Computed values

clean monoclinic HfO2(001) slab, surface Hf atom (bonded to 6 O, and to O of the adsorbate; 1.0 Å below the adsorbate-free surface's top heavy atom) beside reacted Si(OEt)4 (split into C6H15O3Si (on Hf and O) and C2H5O (on Hf)), adsorption density 0.95 nm⁻² by HSE06 ΔSCF on r2SCAN+rVV10 geometries (remark: its lab check passed, but had no case like this; the surface is metastable, as it has a lower form; its calibration, in a metal, may not carry over; other products may be lower; less sure for a transition metal in a compound) -> Hf 4f7/2 core-level binding energy (CLBE, from the surface's pre-adsorption vacuum level, aligned to one measured peak) 21.94 eV